At the r²SCAN level, an O atom (bonded to 1 In and 2 Ga; 2.70 Å from the defect) at an O vacancy holding one H (charge +1; as H on metal; the missing O was bonded to 2 Ga and 1 Zn; nearest metals Ga at 1.9 Å, Zn at 2.7 Å, Ga at 3.1 Å, Zn at 3.2 Å and Ga at 3.3 Å) in reduced-density amorphous InGaZnO₄ (ρ = 5.24 g cm⁻³) (remark: such values missed their lab check; a learned potential made the glass) shows a C_Q(¹⁷O) of 5.81 MHz and an EFG asymmetry parameter η of 0.18.